First-principles data

oxygen adsorbed on Mo(110) after dosing 1000 L O<sub>2</sub> at 250 K was studied in kinetic Monte Carlo on the mean of r2SCAN and BEEF-vdW, where its oxygen surface coverage equals 1 ML.
Within kinetic Monte Carlo on r2SCAN (VASP), oxygen on Zr(0001), after 30 L of O2 at 400 K is found to have an oxygen surface coverage of 0.48 ML.
oxygen adsorbed on Rh(111) after dosing 30 L O<sub>2</sub> at 400 K was studied in kinetic Monte Carlo on r2SCAN (VASP), where its oxygen surface coverage equals 0.38 ML.
oxygen adsorbed on W(110) after dosing 114 L O<sub>2</sub> at 400 K was studied in kinetic Monte Carlo on r2SCAN (VASP, runs: 64), where its oxygen surface coverage equals 0.75 ML.